DFT results

r2SCAN+rVV10 predicts that the reaction Hf-O + HBr → Hf-Br + H-O of one molecule with one Hf-O bond in Hf2Si2O5N2 in the amorphous state (at one 2.24 Å bond picked for a low product, with the attacked Hf bonded to 6 O, and the leaving O to 1 Si and 2 Hf at angles of 98° and 142° to the bond, in the product) (remark: a learned potential made the glass; other bonds change too; the molecule splits at another bond first) has a distance between the attacked Hf and the leaving O of 3.12 angstrom, an internuclear distance r between the attacked hafnium and the bromine of the attacking molecule of 2.83 angstrom, a distance between the Br of the molecule and the transferred H of 3.75 angstrom and a distance between the leaving O and the transferred H of 1.08 angstrom. PBEsol gives the band of the antisymmetric deformation of CH3 bonded to N (the lower in wavenumber of 2 such; 2 modes per cell) at the reacting site after the step Si-H* + Hf(NEtMe)4 → Si-Hf(NEtMe)3* + HNEtMe on H-saturated Si0.5Ge0.5(100)-(2×1) with one H per dimerized surface atom (1.2 nm² surface cell) (remark: one random arrangement of the alloy; the product may have lower forms) an intensity-weighted centroid of the harmonic frequencies of 1361 cm^-1. rev-vdW-DF2 predicts that the reaction Ni(Me-amd)* → Ni* + Me-amd* on Al-terminated Ni2Al3(10-11) (Me-amd: N,N'-dimethylacetamidinate) (remark: this method puts whole depositions too far uphill) has a reaction energy with each species adsorbed separately of -0.24 eV. r2SCAN+rVV10 predicts that a Cl atom (bonded to Ti of the surface; Cl-surface Ti 2.31 Å; one of 2 alike) of reacted GeCl4 (split into Ge (on Si) and 4 × Cl (on Ti)) on bare C54-TiSi2(001) (coverage 0.64 per nm²) (remark: the thin slab distorts; the surface is metastable, as it has a lower form; other products may be lower) has a vertical distance above the highest heavy atom of the adsorbate-free surface of 2.3 angstrom. r2SCAN+rVV10 gives the reaction Ga(CH3)3(g) → Ga(CH3)2* + CH3* (dissociative adsorption; Ga(CH3)2 goes to the As atom and CH3 to the In atom) at two bonded surface atoms (bare In and bare As) on clean GaAs(110) (1.35 nm² cell) (remark: not checked against measurements) an E_rxn (product vs. separated reactants) of -1.16 eV. RPBE at r2SCAN's lattice predicts that the Si–Ti complex (SiC–TiSi) in 4H-carborundum (P6_3mc, #186) (4H polytype, charge +3, Cs symmetry, local vibrational mode: the 2nd highest of 6, mostly of atoms other than the defect's Si, in a phonon gap) (remark: its lab check passed, but had no case like this; the ground state's spin is unsure) has a harmonic vibrational wavenumber of 707 cm^-1. HISS predicts that the La–Zr complex (LaHf–ZrHf) in m-hafnium dioxide (N↑ − N↓ equivalent to 1 μB at q = 0 and 0 μB at q = -1) (remark: such values missed their lab check) has an E_rel (q = 0, from the q = -1 geometry) of 1.29 eV, a mean number of phonons emitted (Huang–Rhys factor) on relaxing in charge state 0 from the charge -1 geometry of 39, an energy of the effective phonon mode at charge 0, 1D configuration coordinate for the 0/-1 transition of 28 meV, an E_rel (q = -1, from the q = 0 geometry) of 1.73 eV, a mean number of phonons emitted (Huang–Rhys factor) on relaxing in charge state -1 from the charge 0 geometry of 52 and an energy of the effective phonon mode at charge -1, 1D configuration coordinate for the 0/-1 transition of 30 meV. HSE06 predicts that Al-site Pd (PdAl) in normal spinel magnesium aluminum oxide has a r_min(Pd–O), charge state q = -2 of 2.19 angstrom, a Pd displacement from the ideal lattice site, charge state -2 of 0.00 angstrom, a r_min(Pd–O), charge state q = -3 of 2.10 angstrom and a Pd displacement from the ideal lattice site, charge state -3 of 0.89 angstrom. HSE06 gives Al-site Os (OsAl) in wurtzite aluminium nitride (P6_3mc, #186) (N↑ − N↓ equivalent to 3 μB at q = -2 and 2 μB at q = -3) a configuration coordinate displacement ΔQ for the -2/-3 transition of 3.62 amu^½ Å and a maximum displacement of any atom between the q = -2 and q = -3 geometries of 0.24 angstrom. r2SCAN+rVV10 predicts that MgBr2 on HfSe2 (antiparallel heterobilayer, AbC AcB stacking) (bottom-up stacking notation, uppercase anions, strained into a commensurate 1×1 cell) (remark: not checked against measurements) has an absolute Γ-point VBM position (referenced to the vacuum above) of -5.868 eV, a VBM weight on layer 1 from the bottom of 100 %, a VBM weight on layer 2 from the bottom of 0.00 %, a M-point conduction-band minimum (CBM) measured from the upper-surface vacuum level of -4.841 eV, a wavefunction weight on layer 1 from the bottom at the conduction band edge E_c of 100 % and a wavefunction weight on layer 2 from the bottom at the conduction band edge E_c of 0.00 %. optB86b-vdW on r2SCAN geometries predicts that Rh diffusion via vacancies in TiSi (titanium monosilicide) (Pnma, #62) (Ti-site substitution plus Ti vacancy, b < c < a cell convention, element-rich limits at the elemental phases or spontaneous vacancy onset, ignoring other compounds) (remark: the same calculation in r2SCAN missed its lab check; diffusion in real samples may be far faster) has an activation energy of diffusion with equilibrium vacancies, Ti-rich of 5.99 eV and an activation energy of diffusion with equilibrium vacancies, Si-rich of 4.44 eV. TASK gives Ga on As's site near the interface of Al2O3 on In0.5Ga0.5As(110) (9.1 Å into the In0.5Ga0.5As from interface 2, the lower (110) face of In0.5Ga0.5As against Al2O3, at a site bonded to 2 Ga + 2 In) (remark: one site in one model; the same calculation in HSE06 missed its lab check) an effective U for charge state +1 of 0.18 eV, an effective U for charge state 0 of 0.62 eV and an effective U for charge state -1 of 0.26 eV.